## ZrSiO4 (I41/amd), Y on Zr's site, charge 0, spin 1/2, about C1 symmetry, nucleus: O with 1 Si at 1.66 Å and 2 Zr at 2.13 to 2.83 Å, with the most spin
HSE06 results
remark: the defect's images may have set the spin's place
¹⁷O A-tensor eigenvalue of smallest magnitude: 34.9 MHz
oxygen-17 hyperfine interaction tensor eigenvalue with the middle absolute value: 35.9 MHz
principal component of A(¹⁷O) with the largest absolute value: -236 MHz
core-polarization contribution to the ¹⁷O isotropic hyperfine coupling constant: 76.4 MHz